| Compound | Space group | System | Functional | Remark | Result |
|---|---|---|---|---|---|
| silicon carbide | P6_3mc, hexagonal | 6H phase, stretched in the [0001] direction, transverse and shear stresses relaxed | HSE06 on r2SCAN geometries | on a coarse k-mesh that may miss the band edges | bandgap at the r2SCAN peak stress 2.89 eV |
| amorphous GeSe2 | - | one H2O molecule, at one cell's lowest site, centred 3.08 Å from the nearest atom of the undisturbed glass, closest contact H to Se 2.54 Å | r2SCAN+rVV10 | not checked against measurements; a learned potential made the glass | solution energy (relative to the free gas, negative if bound) -0.56 eV; vibrational zero-point contribution to the solution energy E_sol 0.06 eV |
| freestanding monolayer h-BN with Zr substituted at the B site | - | - | dielectric-dependent range-separated hybrid r2SCAN | - | stable defect charge q (EF = midgap) 0.00 e; most positive stable charge state 1 e; most negative stable charge state -1 e |
| ruthenium monosilicide | Pm-3m, cubic | Sn in an interstitial position | RPBE on r2SCAN geometries | not checked against measurements; it pushes an atom of Si off its site | solution energy of Sn relative to bulk Sn 7.82 eV |
| adsorbate-free Pt(111) surface | - | ordered monolayer of the phosphonic acid C7H9O3P (R-PO(OH)2 → RPO3H* + ½ H2, R = benzyl), 1-molecule cell, 3.75 molecules/nm² | r2SCAN+rVV10 on rev-vdW-DF2 geometries | not checked against measurements; includes a rearrangement of the surface | monolayer formation energy per molecule from the uncoated substrate and the vapor (negative values favorable) -1.49 eV |
| WOF4 + H2S → W(OH)(SH)F4 (addition, gas phase) | - | - | transition-state theory with Eckart tunneling on CCSD(T)//ωB97X-D3(BJ) | not checked against measurements; may be far slower at low pressure; its basis overbinds saddles with such heavy atoms, so the barrier is probably too low | log₁₀ of the rate coefficient in cm³ molecule⁻¹ s⁻¹ at 100 °C in the high-pressure limit -29.7; log₁₀ of the rate coefficient in cm³ molecule⁻¹ s⁻¹ at 200 °C in the high-pressure limit -26.3; log₁₀ of the rate coefficient in cm³ molecule⁻¹ s⁻¹ at 300 °C in the high-pressure limit -24.0; log₁₀ of the rate coefficient in cm³ molecule⁻¹ s⁻¹ at 400 °C in the high-pressure limit -22.3 |
| amorphous In-Ga-Zn oxide (In:Ga:Zn = 1:4:1) | - | O atom (neighbours Ga at 1.83 Å (which has 4 O), Zn at 1.88 Å (4 O), In at 2.15 Å (6 O)), defect-free, quenched sample 8, 1 eV broadening, energy scale calibrated to ZnO's measured peak | r2SCAN with a full core hole | such values missed their lab check; a learned potential made the glass | oxygen K-edge photoabsorption onset (defined by σ reaching 0.25 Mb) 532.46 eV; O K-edge XAS centroid (528–548 eV) 538.53 eV; O K-edge XAS peak position (1st of 4 peaks) 534.3 eV; energy position of oxygen K-edge XANES peak 2 of 4 536.1 eV; energy of the 3rd of 4 peaks in the O K-edge XAS spectrum 538.0 eV; 4th peak energy in O K-XANES (of 4 peaks) 546.3 eV |
| interstitial O near the Al2SiO5/GaN(0001) interface | - | 5.4 Å into the GaN from interface 2, the N face, (000-1), of GaN against Al2SiO5, bonded to 4 Ga at charge +2, bonded to 3 Ga at charge -2 | DFT-HSE06 | one site in one model | M_tot (spin) for charge state -2 0.00 μ_B; shortest bond length of the O atom, to Ga, charge state -2 1.875 Å; IAO charge of the O atom, charge state -2 -0.84 e |
| amorphous In-Ga-O with In:Ga = 1:2 | - | H atom (neighbours Ga at 1.64 Å (which has 4 O), In at 1.96 Å (4 O); nearest O at 2.54 and 2.55 Å) at an O vacancy holding one H (charge +1; as H on metal; the missing O was bonded to 1 In and 2 Ga; nearest metals Ga at 1.9 Å, In at 2.2 Å, Ga at 2.3 Å, Ga at 3.1 Å and Ga at 3.7 Å) | LAK on r2SCAN geometries | such values missed their lab check, which had only other elements; a learned potential made the glass | ²H quadrupole coupling constant C_Q 0.095 MHz; EFG asymmetry parameter η 0.02 |
| titanium at a Σ3 (112)[1-10] symmetrical tilt grain boundary in face-centered cubic rhodium | - | substitutional solute on the Rh site, 2.83 atoms nm⁻² | DFT-r2SCAN | - | shortest Ti–Rh interatomic distance 2.60 Å; Bader charge on the titanium solute 1.56 e; increase in normal expansion over the pure, solute-free grain boundary 0.02 Å |
| α-cristobalite SiO2(101) with 4.9 single silanols per nm² | - | O atom (in C4H10AlO3; bonded to O and Al; accepting an H bond from O) of the adsorbed product of the step O-AlEt2* + O3 → O-AlEt(OOOEt)* (earlier: AlEt3 monomer binds at O-H and loses Et as C2H6), coverage 0.61 per nm² | PBEsol ΔSCF on r2SCAN+rVV10 geometries | its lab check passed, but had no case like this; the product may have lower forms | O 1s BE (vs. E_vac of the adsorbate-free surface, one-point calibration to experiment) 537.63 eV; O 1s relative binding energy (substrate line set to zero) -0.31 eV |
| GaP (space group F-43m) doped with 3.9×10²⁰ cm⁻³ Ge occupying 1.56% of the P sublattice | - | neutral dopants on a regular lattice, r2SCAN cell of the dopant-free crystal, SOC off | TASK on r2SCAN geometries | not checked against measurements | valence band maximum relative to the Fermi level 0.131 eV; CBM position above EF 2.359 eV |